Crystal  System  Functional  Remark  log10 uptake-rate ratio, Mo(110) over Si$_3$N$_4$, at 250 °C (lower bound)  log10 uptake-rate ratio, Mo(110) over Si$_3$N$_4$, at 400 °C (lower bound)  log10 uptake-rate ratio, Mo(110) over Si$_3$N$_4$, at 550 °C (lower bound)  Maximum log10 ratio of uptake rates, Mo(110) over Si$_3$N$_4$, at 250 °C (upper bound)  Maximum log10 ratio of uptake rates, Mo(110) over Si$_3$N$_4$, at 400 °C (upper bound)  Maximum log10 ratio of uptake rates, Mo(110) over Si$_3$N$_4$, at 550 °C (upper bound)
bare Mo(110) vs. amorphous Si$_3$N$_4$ (4.3 nm⁻² NH$_2$, 4.3 nm⁻² NH)  initial uptake of MoCl5 after the inhibitor hexafluoroacetylacetone (enol) (100 Pa; a full layer wherever it stays), precursor partial pressure 10 Pa  transition-state theory on optB88-vdW//r²SCAN+rVV10 (no better than guessing on published processes)  r2SCAN+rVV10 missed its lab check on sticking probabilities; first steps on ideal surfaces, not a film's selectivity; one patch of a glass that a learned potential made; the limits are for a further step that takes 1 s or no time; the slab has a lower form; this approach missed its lab check on selectivity; uptake on Mo(110) is rough; uptake on Si3N4 is rough  -1.2  -3.8  -5.5  0.5  0.5  0.5